DFT results

crystal, system, functional, remark, E_seg at the most stable site vs. the same site type in bulk RuAl (negative if bound) [eV]
interstitial carbon impurity at the [1-10]-axis Σ9 (221) symmetric tilt boundary in RuAl (CsCl prototype), solute coverage of 1.25 nm⁻², RPBE, not checked against measurements, -0.87